Q: What does HSE06 give for MgPdTe (F-43m, cubic)?
A: The theoretical bandgap is 0.00 eV.